Computed values

When Cr5Te4Se4 (space group C2/m) is calculated with r²SCAN, the elastic shear modulus is 29 GPa and the Young's modulus is 73 GPa.
When ULi$_{3}$O$_{4}$ (space group I4/mmm, no. 139) is calculated with r²SCAN+U, the elastic shear modulus is 69 GPa and the Young's modulus is 170 GPa.
When Sr24MgIr7O48 (space group P-1) is calculated with HSE (remark: the magnetic order is undecided), the largest local moment is 1.29 μB, the saturation magnetization is 0.07 T and the ferromagnetic stabilization energy relative to the lowest competing magnetic order is -9 meV per magnetic atom.
We ran r²SCAN on the Ni$_{4}$Si$_{5}$(20$\bar{2}$1) surface (space group P6$_{3}$/mmc, no. 194) (no spin) (remark: perhaps lowered by a distortion) and found that its surface energy γ is 1.60 J m⁻².
We ran r²SCAN on orthorhombic NdCu4Si2 (space group Cmmm, no. 65) and found that its bulk modulus B$_{0}$ is 125 GPa.
We ran r²SCAN on WB$_{4}$ (space group P6$_{3}$/mmc, no. 194) and found that its ΔE$_{f}$ is -0.24 eV/atom.
We ran r²SCAN+rVV10 on Ca35ZrN12Te18 (space group P1) (remark: the magnetic order is undecided) and found that its net spin moment is 0.00 μB per atom.
When HfLaSbO$_{6}$ (space group P312, no. 149) is calculated with r²SCAN+rVV10, the density ρ is 6.91 g/cm^3, the energy above the lowest-energy combination of other phases is 46 meV atom⁻¹ and the E$_{coh}$ per atom is 6.42 eV/atom.
When Ac$_{3}$P$_{2}$S (space group Immm, no. 71) is calculated with r²SCAN, the mean atomic volume is 30.4 Å³ per atom.
We ran r²SCAN on EuH (space group Fm$\bar{3}$m, no. 225) and found that its mean atomic volume is 17.7 Å³ per atom.
We ran r²SCAN on Mg$_{2}$C (space group Fm$\bar{3}$m, no. 225) (no spin) and found that its density ρ is 2.53 g/cm^3 and its E$_{coh}$ per atom is 3.52 eV/atom. In the lab, Mg2C (cubic, Fm-3m) shows a density of 2.503 g/cm³.
We ran r²SCAN+rVV10 on Ag2CdGeS4 (space group Pmn21) and found that its electron density-of-states effective mass is 0.17 m₀, its hole density-of-states effective mass is 1.24 m₀, its smallest vertical gap to the next band up among states near the conduction band edge is 1.10 eV, its lightest principal electron mass is 0.17 m₀, its maximum directional electron effective mass is 0.19 m₀ and its absolute CBM offset between spin channels is 0.00 eV.
We ran HSE on Bi$_{2}$SbTe$_{2}$ (space group C2/m, no. 12) (remark: without spin-orbit coupling) and found that its calculated E$_{gap}$ is 0.12 eV.
When Al$_{16}$Rh$_{7}$Zr$_{6}$ (space group Fm$\bar{3}$m, no. 225) is calculated with r²SCAN (remark: the magnetic order is undecided), the net spin moment is 0.00 μB per atom.
We ran r²SCAN+U on a neutral Ni vacancy in ilmenite-type NiMnO3 (space group R-3) and found that its change in net magnetic moment per vacancy is 0.00 μB.
We ran r²SCAN+rVV10, against HSE06's band edges on a substitutional N impurity at the O site (NO) in Ba$_{5}$P$_{2}$O$_{2}$ (space group Ima2, no. 46) and found that its energy separation between the deepest defect level and the nearest band edge is 0.61 eV, its donor transition level below the conduction band minimum is 1.39 eV, its energy of the defect's acceptor level (E$_{VBM}$ = 0) is 0.61 eV, its classical barrier for nonradiative carrier capture is 0.38 eV and its acceptor-related photoluminescence band maximum ħω_max is 0.82 eV.
We ran RPBE on the Pt$_{4}$KSi$_{4}$(100) surface (space group I422, no. 97) and found that its DFT-RPBE adsorption energy E$_{ads}$ of C is 2.764 eV, its energy of adsorption of CH$_{3}$ (GGA-RPBE) is 0.08 eV and its RPBE adsorption energy of C relative to that of CH$_{3}$ is 2.68 eV.
When Co at an interstitial site ($\mathrm{Co_{i}}$) in β-CdP$_{2}$ (space group P4$_{3}$2$_{1}$2, no. 96) is calculated with the study of a defect in DD-RSH-CAM (with r²SCAN's lattice and size correction), the depth of the defect donor level below the conduction band edge (DD-RSH-CAM functional) is 0.34 eV and the DD-RSH-CAM depth of the defect's deepest level from the nearer band edge is 0.34 eV.
When a neutral missing Ta atom (VTa) in TaMn$_{2}$Se$_{6}$ (space group P$\bar{3}$1m, no. 162) is calculated with r²SCAN with the RPA's correction, the RPA-corrected E$_{f}$(V_Ta) is 4.77 eV.
We ran r²SCAN on IrScAs (space group Pnma, no. 62) and found that its calculated E$_{gap}$ is 0.00 eV.
When the low-temperature tetragonal NiLa$_{2}$O$_{4}$(100) surface is calculated with the study of adsorption in HSE06 (starting from r²SCAN's structures), the E$_{ads}$ of OH (HSE06) is 0.14 eV.
We ran GGA-PBEsol on the Cu$_{2}$OsHf$_{3}$(11$\bar{2}$0) surface (space group P$\bar{3}$m1, no. 164) and found that its WF is 4.14 eV.
When TlAuO2 (space group R-3m) is calculated with GGA-PBEsol, the bulk modulus B$_{0}$ is 104 GPa.
When Al$_{2}$Ir$_{3}$Ti$_{3}$ (space group R3m, no. 160) is calculated with GGA-PBEsol, the elastic shear modulus is 104 GPa and the Young's modulus is 268 GPa.
When V$_{2}$Ti$_{2}$C$_{3}$ (space group C2/m, no. 12) is calculated with GGA-PBEsol, the calculated E$_{gap}$ is 0.00 eV.
When SmOI (space group P4/nmm, no. 129) is calculated with r²SCAN+rVV10, the interlayer sliding barrier is 5.06 meV/Å² and the interlayer slip barrier (harder-to-shear interface if there are two) is 5.06 meV/Å².
When Ga$_{4}$CdP$_{4}$S (space group R3m, no. 160) is calculated with r²SCAN+rVV10, the calculated E$_{gap}$ is 1.88 eV.
When AlZr$_{2}$N MAX phase is calculated with r²SCAN, the elongation of the equilibrium morphology is 1.34, the flatness of the equilibrium crystal shape is 1, the area fraction of the dominant facet family in the Wulff shape is 38 %, the area-weighted mean surface energy from the Wulff construction is 1.81 J m⁻², the formation energy of a 5 nm nanoparticle is -0.966 eV/atom and the particle sphericity from the Wulff construction is 0.94.
We ran HSE on antifluorite Rb$_{2}$Te (space group Fm$\bar{3}$m, no. 225) and found that its calculated E$_{g}$ (direct) is 2.85 eV and its calculated band gap with SOC is 2.46 eV. Measurements on Rb2Te (phase not stated) find a band gap of 3.3 eV.
When interstitial Ga in CuInSnSe4 (space group I-4) is calculated with r²SCAN, against HSE06's band edges, the energy separation between the deepest defect level and the nearest band edge is 0.60 eV.
When ZnGeTeO$_{6}$ (space group P312, no. 149) is calculated with G0W0@r²SCAN, before the exciton, the calculated QP gap E$_{g}$ (G₀W₀, no e–h interaction) is 4.58 eV.
When the GaTa$_{2}$C MAX phase(0001) surface (space group P6$_{3}$/mmc, no. 194) is calculated with r²SCAN, the E$_{ad}$ (intact H$_{2}$O, r2SCAN) is -0.77 eV.